Calculated properties

When tetragonal Ga₄Al₂P₃As₃ (#115) (+3% uniaxial strain along [100]) is calculated with DD-RSH-CAM, the calculated direct band gap is 1.839 eV.
When rhombohedral LuLiSTe (#166) is calculated with DFT-HSE06, the calculated direct band gap is 3.507 eV.
We ran DD-RSH-CAM on tetragonal CHN (at 4.5 GPa) and found that its calculated direct band gap is 9.931 eV.
We ran rSCAN on cubic ordered Ge₀.₈₇₅Si₀.₁₂₅ (#215) and found that its calculated direct band gap is 0.704 eV.
When rhombohedral B₂PSb (#160) is calculated with CAM-B3LYP, the calculated direct band gap is 4.964 eV.
We ran DFT-r2SCAN on Sn3GeO8 (P-4m2) (+1% biaxial strain in the (110) plane) and found that its calculated direct band gap is 2.169 eV.
We ran DFT-HSE06 on orthorhombic CsH₂SI (#51) (remark: doubtful: it relaxed to a cell whose proportions differ from the given one's by over 8%) and found that its calculated direct band gap is 4.801 eV and its hole conductivity effective mass (directional harmonic mean) is 1.969 mₑ.
When rhombohedral carbon dioxide (#166) (at 3 GPa) is calculated with rVV10, the calculated direct band gap is 7.237 eV.
When IrInS (Pmn21) is calculated with AM05, the calculated direct band gap is 0.780 eV.
We ran DFT-r2SCAN on LaIrH6 (R-3m) (+2.4% biaxial strain in the (11-20) plane, other dimensions held) and found that its calculated direct band gap is 3.257 eV.
Experimentally, MgSiO3 (enstatite, Pbca) at ambient pressure has a band gap of 8.8 eV (300 K, normal-incidence specular reflectance). We ran GW (G0W0 from r2SCAN) on MgSiO3 (R32) (at 6 GPa) and found that its calculated direct band gap is 8.878 eV.
We ran DFT-HSE06 on ScIn3GaN5 (R3m) (-1.5% biaxial strain in the (0001) plane) and found that its calculated direct band gap is 1.479 eV, its elastic strain energy is 6.384 meV/atom and its half-trace of the in-plane stress tensor (compression negative) is -4.814 GPa.
When wolframite indium orthotantalate (-0.5% biaxial strain in the (001) plane) is calculated with DFT-HSE06, the calculated direct band gap is 5.547 eV, the elastic strain energy is 0.585 meV/atom and the half-trace of the in-plane stress tensor (compression negative) is -1.566 GPa.
When tetragonal K₂BeGeTe₄ (#82) (+2% biaxial strain in the (001) plane) is calculated with DFT-PBEsol, the calculated direct band gap is 1.313 eV.
When monoclinic YScIn₂N₄ (#12) is calculated with DFT-HSE06, the calculated direct band gap is 3.136 eV.
We ran DFT-r2SCAN on trigonal ordered K₀.₅Na₀.₅AgTe (#164) and found that its calculated direct band gap is 0.929 eV.